Simulation summary

the gas-phase dissociative ionization e⁻ + Sn(nBu)Cl3 → SnCl3⁺ + nBu + 2 e⁻ was studied in ωB97M-V//ωB97X-D3(BJ) (remark: not checked against measurements), where its minimum energy thermochemically required for the reaction at 0 K equals 11.54 eV.
the gas-phase ion-pair formation e⁻ + ZrF4(C2H4) → ZrF3(C2H4)⁺ + F⁻ + e⁻ was studied in ωB97M-V//ωB97X-D3(BJ) (remark: not checked against measurements), where its minimum energy thermochemically required for the reaction at 0 K equals 9.75 eV.
dissociative electron capture by InO(OH) in the gas phase giving InO + OH⁻ was studied in B2GP-PLYP-D3(BJ)//ωB97X-D3(BJ) (remark: not checked against measurements), where its minimum energy thermochemically required for the reaction at 0 K equals 1.35 eV.
the gas-phase dissociative ionization e⁻ + HfFCl3 → HfFCl2 + Cl⁺ + 2 e⁻ was studied in ωB97M-V//ωB97X-D3(BJ) (remark: not checked against measurements), where its minimum energy thermochemically required for the reaction at 0 K equals 18.24 eV.
the gas-phase dissociative ionization e⁻ + SiMe3(NHMe) → SiMe3 + NHMe⁺ (rearranged) + 2 e⁻ was studied in CCSD(T)//ωB97X-D3(BJ) (remark: not checked against measurements), where its minimum energy thermochemically required for the reaction at 0 K equals 10.33 eV.
Within CCSD(T)//ωB97X-D3(BJ), dissociative electron attachment to gas-phase AlO(OH) yielding O⁻ and Al(OH) (remark: not checked against measurements) is found to have a minimum energy thermochemically required for the reaction at 0 K of 2.96 eV.
Within CCSD(T)//ωB97X-D3(BJ), O⁻ formation from gaseous RuO(OH) by electron-induced ion-pair dissociation, leaving Ru(OH)⁺ (remark: not checked against measurements; some of this molecule's thresholds have a large triples correction; a ground state's spin is unsure) is found to have a minimum energy thermochemically required for the reaction at 0 K of 11.75 eV.
Within PBE0-D3(BJ)//ωB97X-D3(BJ), the gas-phase dissociative ionization e⁻ + Rh(CO)2 → Rh(CO)⁺ + CO + 2 e⁻ (remark: not checked against measurements) is found to have a minimum energy thermochemically required for the reaction at 0 K of 9.45 eV.
Within ωB97M-V//ωB97X-D3(BJ), the gas-phase dissociative electron attachment e⁻ + SnMeCl3 → SnCl3⁻ + CH3 (remark: not checked against measurements) is found to have a minimum energy thermochemically required for the reaction at 0 K of -1.17 eV.
the gas-phase dissociative electron attachment e⁻ + SeOF → SeF⁻ + O was studied in ωB97M-V//ωB97X-D3(BJ) (remark: not checked against measurements), where its minimum energy thermochemically required for the reaction at 0 K equals 2.05 eV.
the gas-phase dissociative ionization e⁻ + CF3NF2 → NF2CF2⁺ + F + 2 e⁻ (parent molecule: pentafluoromethylamine) was studied in CCSD(T)//ωB97X-D3(BJ), where its minimum energy thermochemically required for the reaction at 0 K equals 14.17 eV.
Within B2GP-PLYP-D3(BJ)//ωB97X-D3(BJ), the gas-phase dissociative electron attachment e⁻ + SnF2Br2 → SnFBr2⁻ + F (remark: not checked against measurements) is found to have a minimum energy thermochemically required for the reaction at 0 K of 0.42 eV.
the gas-phase dissociative electron attachment e⁻ + GaH3(SMe2) → GaH2(SMe2) + H⁻ was studied in r2SCAN-D4//ωB97X-D3(BJ) (remark: not checked against measurements), where its minimum energy thermochemically required for the reaction at 0 K equals 2.70 eV.
Within B2GP-PLYP-D3(BJ)//ωB97X-D3(BJ), Cl⁻ formation from gaseous WO$_{2}$Cl$_{2}$ by electron-induced ion-pair dissociation, leaving WO$_{2}$Cl⁺ (remark: not checked against measurements) is found to have a minimum energy thermochemically required for the reaction at 0 K of 10.48 eV.
the gas-phase electron–GaF$_{2}$ collision process yielding the GaF⁺ fragment ion, a neutral F atom and 2 free electrons was studied in ωB97M-V//ωB97X-D3(BJ) (remark: not checked against measurements), where its minimum energy thermochemically required for the reaction at 0 K equals 13.44 eV.
Within B2GP-PLYP-D3(BJ)//ωB97X-D3(BJ), the gas-phase ion-pair formation e⁻ + WH2F → WHF⁺ + H⁻ + e⁻ (remark: not checked against measurements) is found to have a minimum energy thermochemically required for the reaction at 0 K of 10.73 eV.
Within PBE0-D3(BJ)//ωB97X-D3(BJ), the gas-phase dissociative electron attachment e⁻ + MoOCl(OEt) → MoO(OEt) + Cl⁻ (remark: not checked against measurements) is found to have a minimum energy thermochemically required for the reaction at 0 K of 0.79 eV.
Within ωB97M-V//ωB97X-D3(BJ), the gas-phase dissociative ionization e⁻ + Ni(MeCp)(OH) → Ni(MeCp)⁺ + OH + 2 e⁻ (remark: not checked against measurements; a ground state's spin is unsure) is found to have a minimum energy thermochemically required for the reaction at 0 K of 10.74 eV.
the gas-phase dissociative ionization e⁻ + SeCl(OiPr) → Se(OiPr)⁺ + Cl + 2 e⁻ was studied in ωB97M-V//ωB97X-D3(BJ) (remark: not checked against measurements), where its minimum energy thermochemically required for the reaction at 0 K equals 11.02 eV.
the gas-phase dissociative electron attachment e⁻ + ZnMe(OEt) → Zn(OEt) + CH3⁻ was studied in B2GP-PLYP-D3(BJ)//ωB97X-D3(BJ) (remark: not checked against measurements), where its minimum energy thermochemically required for the reaction at 0 K equals 3.19 eV.
dissociative electron attachment to gas-phase AlHFCl yielding F⁻ and AlHCl was studied in ωB97M-V//ωB97X-D3(BJ) (remark: not checked against measurements), where its minimum energy thermochemically required for the reaction at 0 K equals 3.41 eV.
the gas-phase electron–TaHF$_{2}$ collision process yielding the TaF$_{2}$⁺ fragment ion, a neutral H atom and 2 free electrons was studied in r2SCAN-D4//ωB97X-D3(BJ) (remark: not checked against measurements; a ground state's spin is unsure), where its minimum energy thermochemically required for the reaction at 0 K equals 11.16 eV.
Within B2GP-PLYP-D3(BJ)//ωB97X-D3(BJ), the gas-phase dissociative ionization e⁻ + SiF(NMe2) → SiF + NMe2⁺ + 2 e⁻ (remark: not checked against measurements; a ground state's spin is unsure; the ion is taken intact, though it has a lower isomer) is found to have a minimum energy thermochemically required for the reaction at 0 K of 12.98 eV.
Within B2GP-PLYP-D3(BJ)//ωB97X-D3(BJ), gas-phase F⁺ formation via e⁻ + CrF → Cr + F⁺ + 2e⁻ (remark: not checked against measurements) is found to have a minimum energy thermochemically required for the reaction at 0 K of 22.20 eV.
Within PBE0-D3(BJ)//ωB97X-D3(BJ), the gas-phase dissociative electron attachment e⁻ + HfH(vinyl)3 → HfH(vinyl)2 + C2H3⁻ (remark: not checked against measurements) is found to have a minimum energy thermochemically required for the reaction at 0 K of 3.16 eV.
Within PBE0-D3(BJ)//ωB97X-D3(BJ), the gas-phase electron-impact dissociative ionization Ru(O)H$_{2}$ + e⁻ → RuH$_{2}$⁺ (rearranged) + O + 2e⁻ (remark: not checked against measurements) is found to have a minimum energy thermochemically required for the reaction at 0 K of 12.39 eV.
Within ωB97M-V//ωB97X-D3(BJ), the gas-phase dissociative ionization e⁻ + OsCp2 → OsCp⁺ + Cp + 2 e⁻ (remark: not checked against measurements) is found to have a minimum energy thermochemically required for the reaction at 0 K of 12.82 eV.
the gas-phase ion-pair formation e⁻ + CF2=CFCH=CH2 → CH2CHCCF2⁺ + F⁻ + e⁻ (parent molecule: 1,1,2-trifluoro-1,3-butadiene) was studied in PBE0-D3(BJ)//ωB97X-D3(BJ) (remark: not checked against measurements), where its minimum energy thermochemically required for the reaction at 0 K equals 10.14 eV.
Within B2GP-PLYP-D3(BJ)//ωB97X-D3(BJ), the gas-phase ion-pair formation e⁻ + GeMe2F2 → GeMeF2⁻ + CH3⁺ + e⁻ (remark: not checked against measurements) is found to have a minimum energy thermochemically required for the reaction at 0 K of 10.80 eV.
the gas-phase dissociative electron attachment e⁻ + BHMeCl → BHMe + Cl⁻ was studied in CCSD(T)//ωB97X-D3(BJ) (remark: not checked against measurements), where its minimum energy thermochemically required for the reaction at 0 K equals 1.80 eV.
Within PBE0-D3(BJ)//ωB97X-D3(BJ), the gas-phase dissociative electron attachment e⁻ + SnMe2(NMe2) → SnMe2 + NMe2⁻ (remark: not checked against measurements) is found to have a minimum energy thermochemically required for the reaction at 0 K of 1.16 eV.
Within PBE0-D3(BJ)//ωB97X-D3(BJ), the gas-phase dissociative ionization e⁻ + BCl2(NEtMe) → BCl2⁺ + NEtMe + 2 e⁻ (remark: not checked against measurements) is found to have a minimum energy thermochemically required for the reaction at 0 K of 12.60 eV.